{"formula": "BaY₂O₄", "sg": "Pnma", "case": "V_O, 4c (0.07, 0.25, 0.57)", "xc": "r²SCAN with HSE06 band edges", "remark": "further charges may be stable", "emission width at 300 K (hole capture at charge +1) [eV]": 0.59}
{"formula": "Y₃CuGeSe₇", "sg": "P6₃", "case": "Sb_Ge", "xc": "r²SCAN with HSE06 band edges", "emission width at 300 K (hole capture at charge 0) [eV]": 0.30}
{"formula": "orpiment (As₂S₃)", "case": "Pr_As, at (0.1, 0.31, 0.23) on a 4e lattice site", "xc": "r²SCAN+rVV10 with HSE06 band edges", "remark": "further charges may be stable", "emission width at 300 K (hole capture at charge -1) [eV]": 0.41}
{"formula": "smithsonite (ZnCO3)", "sg": "R-3c", "case": "Li on Zn's site", "xc": "r²SCAN with HSE06 band edges", "remark": "further charges may be stable", "emission width at 300 K (electron capture at charge 0) [eV]": 0.76}
{"formula": "Li₂In₂SiSe₆", "sg": "Cc", "case": "Al_Si", "xc": "r²SCAN+rVV10 with HSE06 band edges", "emission width at 300 K (electron capture at charge 0) [eV]": 0.48}
{"formula": "ZnBeGe₂N₄", "sg": "I-4", "case": "Mn_Zn", "xc": "r²SCAN with HSE06 band edges", "emission width at 300 K (electron capture at charge +1) [eV]": 0.53}
{"formula": "Ga₇AlAs₈", "sg": "F-43m", "case": "As_Al", "xc": "DD-RSH-CAM", "remark": "further charges may be stable", "emission width at 300 K (hole capture at charge 0) [eV]": 0.21}
{"formula": "Al₂AsP", "sg": "P-4m2", "case": "Ni_Al", "xc": "r²SCAN with HSE06 band edges", "emission width at 300 K (electron capture at charge 0) [eV]": 0.27}
{"formula": "Rb₃Ac₂BiS₆", "sg": "C2/m", "case": "V_S, Wyckoff position 8j (0.23, 0.34, 0.71)", "xc": "r²SCAN+rVV10 with HSE06 band edges", "emission width at 300 K (electron capture at charge +2) [eV]": 0.44}
{"formula": "double perovskite Ba2YSbO6", "sg": "Fm-3m", "case": "Si on Sb's site", "xc": "r²SCAN with HSE06 band edges", "remark": "further charges may be stable", "emission width at 300 K (electron capture at charge 0) [eV]": 0.70}
{"formula": "BaAs2O6", "sg": "C2/c", "case": "Si on As's site, site 4e at 0 0.53 0.25", "xc": "r²SCAN with HSE06 band edges", "remark": "further charges may be stable", "emission width at 300 K (electron capture at charge 0) [eV]": 0.91}
{"formula": "rutile TiO₂", "case": "Cu_Ti", "xc": "HSE06", "remark": "further charges may be stable", "emission width at 300 K (electron capture at charge -1) [eV]": 0.63}
{"formula": "WMo₃Se₈", "sg": "P-6m2", "case": "V_Mo, Wyckoff position 2h (1/3, 2/3, 0.25)", "xc": "r²SCAN+rVV10 with HSE06 band edges", "emission width at 300 K (electron capture at charge 0) [eV]": 0.20}
{"formula": "SnGe3O8", "sg": "Immm", "case": "N on O's site, site 4j at 0.5 0 0.31", "xc": "HSE06", "emission width at 300 K (hole capture at charge -1) [eV]": 0.73}
{"formula": "3C-SiC", "sg": "F-43m", "case": "Mo_Si", "xc": "r²SCAN with HSE06 band edges", "emission width at 300 K (electron capture at charge +2) [eV]": 0.43}
{"formula": "CdPdF6", "sg": "R-3", "case": "Li on Cd's site", "xc": "r²SCAN with HSE06 band edges", "remark": "further charges may be stable", "emission width at 300 K (electron capture at charge 0) [eV]": 0.52}